{"formula": "tetragonal ordered Si₀.₅Sn₀.₅O₂", "sg": "P4̄m2, tetragonal", "xc": "GGA-PBEsol", "static dielectric constant": 31.7}